Simulation summary

* tetragonal SrMg2InSn intermetallic (I4mm), +5.4% shear deformation between [110] and [001]: DFT (r2SCAN) mean distance to the nearest neighbour 2.994 Å, shortest distance from Mg to its first shell of neighbours 2.887 Å, longest distance from Mg to its first shell of neighbours 2.958 Å
* MgO (Fm-3m), +2.25% uniaxial strain along [111], other dimensions held: DFT (r2SCAN) mean distance to the nearest neighbour 2.113 Å, shortest distance from Mg to its first shell of neighbours 2.113 Å, longest distance from Mg to its first shell of neighbours 2.113 Å
* tetragonal KrH2 (P4_2/mnm): r²SCAN+rVV10 (remark: doubtful) mean distance to the nearest neighbour 1.525 Å, lattice constant a 4.898 Å, lattice constant c 6.895 Å
* Ti4Pt4Sn3Si (Pmm2), on the lattice of Ti4Pt4Ge3Si: DFT (r2SCAN) mean distance to the nearest neighbour 2.512 Å, mean distance from the Sn site to its 4 nearest neighbours 2.602 Å
* trigonal tantalum nickel arsenide TaNi2As2 (P-3m1), fixed HfNi2As2 cell: DFT (r2SCAN) mean distance to the nearest neighbour 2.378 Å, mean distance from the Ta site to its 12 nearest neighbours 2.830 Å
* orthorhombic magnesium manganese oxide MgMn2O3 (Immm), fixed MgCu2O3 cell: DFT (r2SCAN) mean distance to the nearest neighbour 2.012 Å, mean distance from the Mn site to its 4 nearest neighbours 2.113 Å
* La2AsTe (R-3m), +1% biaxial strain in the (11-20) plane, other dimensions held: DFT (r2SCAN) mean distance to the nearest neighbour 3.132 Å, shortest distance from As to its first shell of neighbours 3.070 Å, longest distance from As to its first shell of neighbours 3.086 Å
* rhombohedral zinc indium fluoride ZnInF6 (R-3), +5.4% shear deformation between [0001] and [1-100]: DFT (r2SCAN) mean distance to the nearest neighbour 1.945 Å, shortest distance from Zn to its first shell of neighbours 1.906 Å, longest distance from Zn to its first shell of neighbours 1.976 Å
* tetragonal barium manganese gallium germanide BaMnGa2Ge (P4/mmm), (100)-plane biaxial strain: +2.4%, cell clamped out of plane: DFT (r2SCAN) mean distance to the nearest neighbour 2.578 Å, shortest distance from Ba to its first shell of neighbours 3.354 Å, longest distance from Ba to its first shell of neighbours 3.394 Å
* monoclinic SiS2F5 (C2/m), fixed SiSe2F5 cell: r²SCAN+D3(BJ) mean distance to the nearest neighbour 1.798 Å, mean distance from the S site to its 4 nearest neighbours 2.447 Å
* orthorhombic nickel monosilicide (Pnma), uniaxially strained by +2.25% along [010], zero transverse strain: DFT (r2SCAN) mean distance to the nearest neighbour 2.273 Å, shortest distance from Ni to its first shell of neighbours 2.273 Å, longest distance from Ni to its first shell of neighbours 2.727 Å
* Pt6SiGe3 (C2/m), +1.6% uniaxial strain along [100], other dimensions held: DFT (r2SCAN) mean distance to the nearest neighbour 2.564 Å, shortest distance from Ge to its first shell of neighbours 2.567 Å, longest distance from Ge to its first shell of neighbours 2.630 Å
* hexagonal GdHBr2 (P6_3/mmc), fixed ErHBr2 cell: rVV10 mean distance to the nearest neighbour 2.590 Å, mean distance from the Gd site to its 3 nearest neighbours 2.220 Å
* tetragonal TaNb4 intermetallic (I4/mmm), fixed TaMo4 cell: DFT (r2SCAN) mean distance to the nearest neighbour 2.747 Å, mean distance from the Nb site to its first shell of neighbours 2.868 Å
* tetragonal lanthanum gallium silicide La2GaSi2 (P4/mbm), fixed Y2GaSi2 cell: DFT (r2SCAN) mean distance to the nearest neighbour 2.647 Å, mean distance from the La site to its 15 nearest neighbours 3.274 Å
* trigonal Ga2GeSb2Te7 (P-3m1), fixed Sc2GeSb2Te7 cell: r²SCAN+rVV10 mean distance to the nearest neighbour 2.911 Å, mean distance from the Ga site to its 6 nearest neighbours 2.931 Å
* Sc2HfInC (P4/mmm), +1.5% uniaxial strain along [110], other dimensions held: DFT (r2SCAN) mean distance to the nearest neighbour 2.453 Å, shortest distance from In to its first shell of neighbours 3.198 Å, longest distance from In to its first shell of neighbours 3.246 Å
* VZrPtS6 (P3m1), on the lattice of HfZrPtS6: rVV10 mean distance to the nearest neighbour 2.499 Å, mean distance from the V site to its 6 nearest neighbours 2.473 Å
* cubic cesium potassium yttrium chloride Cs2KYCl6 (Fm-3m), fixed Cs2KScCl6 cell: DFT (r2SCAN) mean distance to the nearest neighbour 2.875 Å, mean distance from the Y site to its 6 nearest neighbours 2.594 Å
* tetragonal strontium gallium aluminum sulfide SrGaAlS4 (P4/nbm), fixed SrGaAlSe4 cell: DFT (r2SCAN) mean distance to the nearest neighbour 2.433 Å, mean distance from the S site to its 2 nearest neighbours 2.310 Å
* Ruddlesden-Popper distrontium titanate, +3% shear deformation between [100] and [001]: DFT (r2SCAN) mean distance to the nearest neighbour 2.109 Å, shortest distance from Ti to its first shell of neighbours 1.944 Å, longest distance from Ti to its first shell of neighbours 1.987 Å
* tetragonal ZnGa2SiN4 (I-42m), fixed ZnIn2SiN4 cell: DFT (r2SCAN) mean distance to the nearest neighbour 1.929 Å, mean distance from the Ga site to its 4 nearest neighbours 2.059 Å
* triclinic strontium hafnium selenide (SrHfSe3) (P-1), fixed BaHfSe3 cell: hybrid DFT (HSE06) mean distance to the nearest neighbour 2.753 Å, mean distance from the Sr site to its 9 nearest neighbours 3.562 Å
* hexagonal potassium zinc phosphide KZnP (P6_3/mmc), fixed RbZnP cell: hybrid DFT (HSE06) mean distance to the nearest neighbour 2.787 Å, mean distance from the K site to its 12 nearest neighbours 3.613 Å
* monoclinic strontium magnesium tin nitride SrMg3SnN4 (Cm), (001)-plane biaxial strain: +2.25%, cell clamped out of plane: hybrid DFT (HSE06) mean distance to the nearest neighbour 2.143 Å, shortest distance from Sr to its first shell of neighbours 2.739 Å, longest distance from Sr to its first shell of neighbours 2.739 Å
* Al3Zr (P4/mmm), on the lattice of Mg3Zr: DFT (r2SCAN) mean distance to the nearest neighbour 3.119 Å, mean distance from the Al site to its 12 nearest neighbours 3.162 Å
* monoclinic CdMg3S2Te2 (Pm), (001)-plane biaxial strain: +1.5%, cell clamped out of plane: DFT (r2SCAN) mean distance to the nearest neighbour 2.567 Å, shortest distance from Te to its first shell of neighbours 2.747 Å, longest distance from Te to its first shell of neighbours 2.822 Å
* tetragonal Lu2Hf2O5Se2 (I4/mmm), fixed La2Hf2O5Se2 cell: DFT (r2SCAN) mean distance to the nearest neighbour 2.300 Å, mean distance from the Lu site to its 4 nearest neighbours 2.502 Å
* tetragonal SrNbNO2 (P4mm), fixed BaNbNO2 cell: DFT (r2SCAN) mean distance to the nearest neighbour 2.078 Å, mean distance from the Sr site to its 12 nearest neighbours 2.992 Å
* SnSi4Ge2C (Pm), +2% biaxial strain in the (001) plane, other dimensions held: DFT (r2SCAN) mean distance to the nearest neighbour 2.204 Å, shortest distance from Si to its first shell of neighbours 1.894 Å, longest distance from Si to its first shell of neighbours 2.571 Å
* tetragonal iron monoxide (FeO) (P4_2/mmc), fixed CuO cell: DFT-PBEsol mean distance to the nearest neighbour 1.930 Å, mean distance from the Fe site to its 4 nearest neighbours 1.930 Å
* tetragonal scandium gallium nitride Sc2GaN3 (I4/mmm), (001)-plane biaxial strain: +2%, cell clamped out of plane: hybrid DFT (HSE06) mean distance to the nearest neighbour 2.135 Å, shortest distance from Sc to its first shell of neighbours 2.134 Å, longest distance from Sc to its first shell of neighbours 2.311 Å